DFT results

bare Mo(110) slab, surface Mo atom (bonded to 10 Mo, and to W and Cl of the adsorbate; level with the adsorbate-free surface's top heavy atom; one of 2 alike) beside the adsorbed product of the step WCl5 → WCl4* + Cl*, surface coverage 0.89 nm⁻²
functional: r²SCAN on r²SCAN+rVV10 geometries
remark: the product may have lower forms
atoms-in-molecules (AIM) charge on Mo in the ground state: 0.18 e
Mo Bader charge (core-hole state, incl. hole charge): -0.30 e